First-principles data

At the HSE06 level, yttrium replacing hafnium in polar orthorhombic HfO2 (space group Pca2_1) (net spin 1 μB at charge 0 and 0 μB at charge -1) (remark: the same atoms are lower as another defect; such values missed their lab check) shows a ħΩ (charge 0, 0/-1 configuration coordinate) of 25 meV, a relaxation energy in charge state -1, from the equilibrium geometry of charge state 0 of 1.38 eV, a Huang–Rhys S of the final charge state -1 after a vertical transition at the geometry of charge state 0 of 41, a ħΩ (charge -1, 0/-1 configuration coordinate) of 29 meV and a FWHM at 0 K of the luminescence from electron capture by a centre of charge 0 of 0.58 eV.
According to r²SCAN, an oxygen interstitial paired with a hydrogen interstitial in β-N4Si3 (space group P6_3/m) (net spin 1 μB at charge 0 and 0 μB at charge -1, in a metastable form at charge -1) (remark: one charge is never the lowest (negative U); such values missed their lab check) has a ħΩ (charge 0, 0/-1 configuration coordinate) of 42 meV, a relaxation energy in charge state -1, from the equilibrium geometry of charge state 0 of 1.34 eV, a Huang–Rhys S of the final charge state -1 after a vertical transition at the geometry of charge state 0 of 23, a ħΩ (charge -1, 0/-1 configuration coordinate) of 52 meV and a FWHM at 0 K of the luminescence from electron capture by a centre of charge 0 of 0.65 eV.
At the HISS level, gallium replacing silicon in quartz (O2Si) (space group P3_221) (net spin 2 μB at charge +1 and 1 μB at charge 0, in a metastable form at charge 0) (remark: such values missed their lab check) shows a ħΩ (charge +1, +1/0 configuration coordinate) of 37 meV, a relaxation energy in charge state 0, from the equilibrium geometry of charge state +1 of 1.65 eV, a Huang–Rhys S of the final charge state 0 after a vertical transition at the geometry of charge state +1 of 30, a ħΩ (charge 0, +1/0 configuration coordinate) of 48 meV and a FWHM at 0 K of the luminescence from electron capture by a centre of charge +1 of 0.71 eV.
At the HSE06 level, magnesium replacing hafnium in ordered Hf0.5Zr0.5O2 (space group Pc) (net spin 1 μB at charge +1 and 0 μB at charge 0, in a metastable form at charge 0) (remark: the same atoms are lower as another defect; such values missed their lab check) shows a ħΩ (charge +1, +1/0 configuration coordinate) of 34 meV, a relaxation energy in charge state 0, from the equilibrium geometry of charge state +1 of 1.51 eV, a Huang–Rhys S of the final charge state 0 after a vertical transition at the geometry of charge state +1 of 36, a ħΩ (charge 0, +1/0 configuration coordinate) of 38 meV and a FWHM at 0 K of the luminescence from electron capture by a centre of charge +1 of 0.61 eV.
According to HSE06, rhodium replacing zirconium in monoclinic O2Zr (net spin 3 μB at charge +2 and 2 μB at charge +1) (remark: the same atoms are lower as another defect; such values missed their lab check) has a ħΩ (charge +2, +2/+1 configuration coordinate) of 33 meV, a relaxation energy in charge state +1, from the equilibrium geometry of charge state +2 of 1.13 eV, a Huang–Rhys S of the final charge state +1 after a vertical transition at the geometry of charge state +2 of 27, a ħΩ (charge +1, +2/+1 configuration coordinate) of 37 meV and a FWHM at 0 K of the luminescence from electron capture by a centre of charge +2 of 0.49 eV.
At the HISS level, Li on Zn's site next to interstitial H in InGaZnO4 (space group P2/m) (with its cations ordered, net spin 1 μB at charge +1 and 0 μB at charge 0) (remark: such values missed their lab check) shows a ħΩ (charge +1, +1/0 configuration coordinate) of 31 meV, a relaxation energy in charge state 0, from the equilibrium geometry of charge state +1 of 1.40 eV, a Huang–Rhys S of the final charge state 0 after a vertical transition at the geometry of charge state +1 of 36, a ħΩ (charge 0, +1/0 configuration coordinate) of 35 meV and a FWHM at 0 K of the luminescence from electron capture by a centre of charge +1 of 0.56 eV.
According to DD-r2SCAN, magnesium replacing gallium in beta-Ga2O3 (space group C2/m) (on the Ga site with 6 O neighbours at a mean 2.00 Å, net spin 2 μB at charge +1 and 1 μB at charge 0, in a metastable form at charge 0) (remark: such values missed their lab check) has a ħΩ (charge +1, +1/0 configuration coordinate) of 32 meV, a relaxation energy in charge state 0, from the equilibrium geometry of charge state +1 of 1.22 eV, a Huang–Rhys S of the final charge state 0 after a vertical transition at the geometry of charge state +1 of 28 and a ħΩ (charge 0, +1/0 configuration coordinate) of 38 meV.
At the r²SCAN level, substitutional nitrogen in diamond cubic Si (net spin 0 μB at charge +1 and 1 μB at charge 0) (remark: such values missed their lab check) shows a ħΩ (charge +1, +1/0 configuration coordinate) of 34 meV, a relaxation energy in charge state 0, from the equilibrium geometry of charge state +1 of 0.26 eV, a Huang–Rhys S of the final charge state 0 after a vertical transition at the geometry of charge state +1 of 13 and a ħΩ (charge 0, +1/0 configuration coordinate) of 21 meV.
At the r²SCAN level, Li on Ga's site in wurtzite GaN (space group P63mc) (net spin 2 μB at charge 0 and 1 μB at charge -1) (remark: such values missed their lab check) shows a ħΩ (charge 0, 0/-1 configuration coordinate) of 25 meV, a relaxation energy in charge state -1, from the equilibrium geometry of charge state 0 of 0.25 eV, a Huang–Rhys S of the final charge state -1 after a vertical transition at the geometry of charge state 0 of 4.4, a ħΩ (charge -1, 0/-1 configuration coordinate) of 39 meV and a FWHM at 0 K of the luminescence from electron capture by a centre of charge 0 of 0.30 eV.
According to r²SCAN, Rh on Zn's site in wurtzite ZnO (space group P63mc) (net spin 1 μB at charge +2 and 2 μB at charge +1) (remark: such values missed their lab check) has a ħΩ (charge +2, +2/+1 configuration coordinate) of 27 meV, a relaxation energy in charge state +1, from the equilibrium geometry of charge state +2 of 0.81 eV, a Huang–Rhys S of the final charge state +1 after a vertical transition at the geometry of charge state +2 of 24 and a ħΩ (charge +1, +2/+1 configuration coordinate) of 29 meV.
At the r²SCAN level, a vacant gallium site in CuAu-I ordered In0.5Ga0.5As (space group P-4m2) (net spin 0 μB at charge -1 and 1 μB at charge -2) (remark: the spin is unsure; may be a broken-symmetry spin state; depends on the cell's size; such values missed their lab check) shows a ħΩ (charge -1, -1/-2 configuration coordinate) of 8 meV, a relaxation energy in charge state -2, from the equilibrium geometry of charge state -1 of 0.05 eV, a Huang–Rhys S of the final charge state -2 after a vertical transition at the geometry of charge state -1 of 4.5 and a ħΩ (charge -2, -1/-2 configuration coordinate) of 8 meV.
At the r²SCAN level, a nickel interstitial in zinc-blende AsGa (space group F-43m) (net spin 1 μB at charge +1 and 0 μB at charge 0, in a metastable form at charge 0) (remark: one charge would lose its carrier to a band; one vibration describes it poorly; such values missed their lab check) shows a ħΩ (charge +1, +1/0 configuration coordinate) of 11 meV, a Huang–Rhys S of the final charge state 0 after a vertical transition at the geometry of charge state +1 of 65 and a ħΩ (charge 0, +1/0 configuration coordinate) of 9 meV.